[PBEsol+D3(BJ)] Rb2AuCuSe2 (C2/m): theoretical direct band gap = 1.327 eV
[HSE06 hybrid DFT] BaMgSO (Cmcm): enthalpy of formation = -2.34 eV atom⁻¹